HISS gives one F atom replacing one O atom in a-InGaZnO₄ (O site originally coordinated by Zn (1.96 Å) and two In (2.03 and 2.08 Å)) (remark: a learned potential made the glass; not checked against measurements; one site in one model; one of its charges may have a lower form; the ion has left its site, so it's more like an interstitial near a neutral vacancy; includes a lasting rearrangement of the glass) a transition level below conduction band (+1/-1) of 0.22 eV.
r2SCAN meta-GGA gives interstitial H in amorphous In2O3 (in cells of 150 atoms) (150-atom model no. 6) (remark: a learned potential made the glass; not checked against measurements; the RPA puts such levels lower in energy; the trap may ionise in a larger cell) a transition level below conduction band (+1/-1, between each charge's most stable site) of -1.07 eV.